{"compound": "a-InGaZnO4 (cooling rate 3 K/ps)", "system": "In atom (bonded to 6 O; 3.63 Å from the defect) at an O vacancy holding two H (charge 0; as two H on metals; the missing O was bonded to 1 In, 1 Ga and 2 Zn; nearest metals Ga at 1.9 Å, Zn at 2.2 Å, In at 2.4 Å, Zn at 2.5 Å and Ga at 3.5 Å)", "method": "HSE06 on r2SCAN geometries", "remark": "such values missed their lab check, which had only other elements; a learned potential made the glass", "C_Q (e²qQ/h) of ¹¹⁵In [MHz]": -161}